Simulation summary

When half-Heusler ZrRuSb is calculated with HSE06 (remark: doubtful: it includes the strain energy of another functional's geometry), the ΔEf is -0.73 eV atom⁻¹. When Pd2PtAgO6 (Cmmm, #65) is calculated with MACE-MPA-0 (machine-learned potential), the ΔEf is -0.53 eV atom⁻¹. When Cr3W3Pt2 (R32, #155) is calculated with HSE06 (remark: doubtful: it includes the strain energy of another functional's geometry), the ΔEf is 0.19 eV atom⁻¹. We ran LDA on Pb4Cd3TeS2Se4 (Cm, #8) (remark: doubtful: it includes the strain energy of another functional's geometry) and found that its ΔEf is -0.46 eV atom⁻¹. We ran rev-vdW-DF2 on TiZr2TaSe8 (C2/m) and found that its ΔEf is -1.15 eV atom⁻¹. We ran HSE06 on Y2IrAuC (P4/mmm, #123) and found that its ΔEf is -0.82 eV atom⁻¹. When FrAgS (Cmcm) is calculated with PBEsol, the ΔEf is -0.63 eV atom⁻¹. When Lu2Au2Sn (P4_2/mnm, #136) is calculated with SevenNet-0 (machine-learned potential), the ΔEf is -0.83 eV atom⁻¹. We ran r2SCAN on NaLiReI6 (P312, #149) (remark: not the ground state; doubtful: it includes the strain energy of another functional's geometry) and found that its ΔEf is -0.82 eV atom⁻¹. When ordered Cd0.5Zn0.5S0.75Se0.25 (R3m, #160) is calculated with r2SCAN+D4, the ΔEf is -0.88 eV atom⁻¹. We ran r2SCAN+SOC on LaRhGe (P6_3/mmc, #194) (remark: doubtful: it includes the strain energy of another functional's geometry) and found that its ΔEf is -0.94 eV atom⁻¹. When Au4Ag2Sn3 (C2/m) is calculated with r2SCAN, the ΔEf is -0.03 eV atom⁻¹. We ran r2SCAN+D3(BJ) on GeO2 (Pna2_1, #33) (remark: doubtful: it includes the strain energy of another functional's geometry) and found that its ΔEf is -1.78 eV atom⁻¹. In experiments on GeO2 (phase not stated), the formation enthalpy is -1.86 eV/atom (298 K). When Y5LuRu4Ni2 (I4/mmm, #139) is calculated with vdW-DF2 (remark: doubtful: it includes the strain energy of another functional's geometry), the ΔEf is -0.49 eV atom⁻¹. When Sr2Ti2AsSbOF2 (I4mm, #107) is calculated with HSE06 (remark: doubtful: it includes the strain energy of another functional's geometry), the ΔEf is -2.44 eV atom⁻¹. We ran vdW-DF3-opt1 on Ga2SiSe (I-42d, #122) (remark: doubtful: it includes the strain energy of another functional's geometry) and found that its ΔEf is -0.24 eV atom⁻¹.